DFT results

Calculations on CrNi₅ (Cmmm, no. 65) with hybrid DFT (HSE06) (remark: doubtful) yield an average volume per atom of 11.8 Å3/atom.
Calculations on Ni5Sn (Cmmm) with HISS (remark: doubtful: the cell isn't fully relaxed) yield an average volume per atom of 13.0 Å3/atom.
With DFT (LDA), we obtain for H₃OI (R3m, no. 160) (remark: doubtful: it relaxed to a cell whose proportions differ from the given one's by over 8%) a min. optical phonon freq. at Γ (imag. as negative) of 157.0 cm⁻¹.
With r2SCAN+D3(BJ), we obtain for Sc₂Al₂GeO₈ (C2/m, no. 12) a directionally averaged hole effective mass (harmonic mean) of 1.736 mₑ.